r2SCAN meta-GGA predicts that O-site N with added H close to the a-Al₂O₃/a-In₃GaZn₂O₈ interface (within non-crystalline In₃GaZn₂O₈, 0.1 Å from interface no. 1) (remark: one site in one model; shallow levels aren't counted; the passivant doesn't stay bonded at the defect; includes a wider rearrangement of the stack; its depth differs with its charge) has a stable charge with the Fermi level at the VBM of amorphous In3GaZn2O8 of 5 e and a stable charge with the Fermi level at the CBM of amorphous In3GaZn2O8 of 0.00 e.